Simulation summary

At the HSE06 hybrid DFT level, the (11-20) surface of Fe2Co2Ni [R3m] (3.7 Å film) shows a calculated band gap of 0.00 eV. At the DFT (PBEsol) level, BaMgGa [P4/nmm] shows a calculated band gap of 0.00 eV. According to HSE06 hybrid DFT, Cs3BP2 [C2/c] has a calculated band gap of 2.36 eV. At the HSE06 hybrid DFT level, MnGeSe4 [P2/m] shows a calculated band gap of 0.00 eV.